DFT results

melt-quenched amorphous InGaZnO₄ (quench rate 270 K/ps), Zn atom (bonded to 5 O; 3.80 Å from the defect) at an O vacancy holding two H (charge 0; as two H on metals; the missing O was bonded to 2 In and 2 Ga; nearest metals Ga at 1.8 Å, In at 2.1 Å, Ga at 2.4 Å, In at 2.5 Å and In at 3.6 Å) by LAK on r2SCAN geometries (remark: such values missed their lab check; a learned potential made the glass) => QCC C_Q for Zn-67 9.3 MHz